orthorhombic MoPd3 (Pmmn, orthorhombic) by PBEsol => elastic Debye temperature θD 376.5 K